Calculated properties

formula, case, functional, Bader charge on the reacting Cu atom in the transition state [e], Bader charge on the reacting O atom in the transition state [e], Bader charge on the reacting Al atom in the transition state [e], Bader charge on the reacting C atom in the transition state [e]
"Cu (111), bare", "reaction [C2H3O2]* + AlMe2(OiPr) → Me* + [C2H3O2]AlMe(OiPr)* (AlMe2(OiPr) = isopropoxodimethylaluminium) at a full inhibitor layer of acetic acid (bound by AcOH → C2H3O2* + ½ H2; 6.7 per nm²), less one molecule per cell,, surface cell area 1.48 nm²", r²SCAN+rVV10, 0.13, -1.30, 2.50, -0.62